{"formula": "a-SiO2 with an OH site density of 4.1 sites/nm²", "case": "reaction O-H* + Hf(MeCp)2Me(OMe) → O-Hf(MeCp)2(OMe)* + CH4 (Hf(MeCp)2Me(OMe) = methoxo(methyl)bis(methylcyclopentadienyl)hafnium) at a full inhibitor layer of bis(dimethylamino)dimethylsilane (bound by SiMe2(NMe2)2 + H* → SiC4H12N* + C2H7N; 2.1 per nm²), less one molecule per cell,, lateral cell area: 1.45 nm²", "xc": "optB88-vdW//r2SCAN+rVV10", "remark": "not checked against measurements; one patch of a glass that a learned potential made; the reference layer relaxed to a lower form; the slab has a lower form", "transition-state energy relative to the separated reactants [eV]": -0.09, "activation energy from the adsorbed state [eV]": 1.16, "inhibitor-induced shift in transition-state energy (inhibited minus uninhibited surface, each at its best site) [eV]": 0.97, "reaction energy to the adsorbed products, relative to the separated reactants [eV]": -2.55, "E(separated products) − E(separated reactants) [eV]": -2.38}
{"formula": "bare W(110)", "case": "reaction Hf(NEtMe)4 → C12H31HfN4* + H* (by C-H scission; Hf(NEtMe)4 = tetrakis(ethylmethylamido)hafnium) at a full inhibitor layer of butanethiol (bound by BuSH → C4H9* + S* + ½ H2; 2.7 per nm²), 1.48 nm² cell", "xc": "optB88-vdW//r2SCAN+rVV10", "remark": "not checked against measurements; the inhibitors move aside, over an unknown barrier", "transition-state energy relative to the separated reactants [eV]": -0.29, "inhibitor-induced shift in transition-state energy (inhibited minus uninhibited surface, each at its best site) [eV]": 2.43}
{"formula": "amorphous Si3N4 with 4.3 NH2 and 4.3 NH per nm²", "case": "reaction [C5H7O2]* + Mo(cht)(CO)3 → [C5H7O2]Mo(cht)(CO)2* + CO (Mo(cht)(CO)3 = tricarbonyl(cycloheptatriene)molybdenum) at a full inhibitor layer of acetylacetone (enol) (bound by Hacac + NH2* → C5H7O2* + NH3; 3.4 per nm²), less one molecule per cell,, 1.16 nm² cell", "xc": "optB88-vdW//r2SCAN+rVV10", "remark": "not checked against measurements; an unconfirmed saddle; its edge-sharing tetrahedra may be unusually reactive; one patch of a glass that a learned potential made; the slab has a lower form", "transition-state energy relative to the separated reactants [eV]": 0.55, "activation energy from the adsorbed state [eV]": 1.60}
{"formula": "clean ruthenium (0001) surface", "case": "reaction AlCl3 → AlCl2* + Cl* at a full inhibitor layer of (dimethylamino)trimethylsilane (bound by SiMe3(NMe2) → SiC5H14N* + ½ H2; 1.9 per nm²), lateral cell area: 1.57 nm²", "xc": "optB88-vdW//r2SCAN+rVV10", "remark": "not checked against measurements; the inhibitors move aside, over an unknown barrier; the top may be a constrained point on the way into the layer", "transition-state energy relative to the separated reactants [eV]": 0.02, "inhibitor-induced shift in transition-state energy (inhibited minus uninhibited surface, each at its best site) [eV]": 2.22}
{"formula": "TiN(100) (clean surface)", "case": "reaction Mo(cht)(CO)3 → Mo(cht)(CO)2* + CO* (Mo(cht)(CO)3 = tricarbonyl(cycloheptatriene)molybdenum) at a full inhibitor layer of butylphosphonic acid (bound by BuPO3H2 → PC4H10O3* + ½ H2; 5.6 per nm²), less one molecule per cell,, lateral cell area: 1.78 nm²", "xc": "optB88-vdW//r2SCAN+rVV10", "remark": "not checked against measurements; a surface atom is drawn up, over an unknown barrier; from a constrained structure, not a true saddle", "transition-state energy relative to the separated reactants [eV]": 7.78, "inhibitor-induced shift in transition-state energy (inhibited minus uninhibited surface, each at its best site) [eV]": 8.63}
{"formula": "a-HfO2 with an OH site density of 6.7 sites/nm²", "case": "reaction [C4H9O3P]H* + Hf(OtBu)4 → [C4H9O3P]Hf(OtBu)3* + tBuOH (Hf(OtBu)4 = tetrakis(tert-butoxo)hafnium) at a full inhibitor layer of butylphosphonic acid (bound by BuPO3H2 + OH* → PC4H10O3* + H2O; 3.3 per nm²), less one molecule per cell,, lateral cell area: 1.19 nm²", "xc": "rev-vdW-DF2//r2SCAN+rVV10", "remark": "not checked against measurements; one patch of a glass that a learned potential made", "transition-state energy relative to the separated reactants [eV]": -0.18}
{"formula": "a-Al2O3 with an OH site density of 7.2 sites/nm²", "case": "reaction WF6 → WF5* + F* at a full inhibitor layer of aniline (bound by aniline + OH* → C6H6N* + H2O; 4.5 per nm²), less one molecule per cell,, lateral cell area: 1.11 nm²", "xc": "r2SCAN+rVV10", "remark": "not checked against measurements; an unconfirmed saddle; one patch of a glass that a learned potential made; the slab has a lower form", "transition-state energy relative to the separated reactants [eV]": 0.78, "activation energy from the adsorbed state [eV]": 1.68, "inhibitor-induced shift in transition-state energy (inhibited minus uninhibited surface, each at its best site) [eV]": 2.24}
{"formula": "clean copper (111) surface", "case": "reaction [C6H5N]H* + SiH3(NiPr2) → [C6H5N]SiH3* + HNiPr2 (SiH3(NiPr2) = (diisopropylamino)silane) at a full inhibitor layer of aniline (bound by aniline → C6H6N* + ½ H2; 5.4 per nm²), lateral cell area: 1.48 nm²", "xc": "rev-vdW-DF2//r2SCAN+rVV10", "remark": "not checked against measurements; from a constrained structure, not a true saddle", "transition-state energy relative to the separated reactants [eV]": 6.04, "activation energy from the adsorbed state [eV]": 6.45}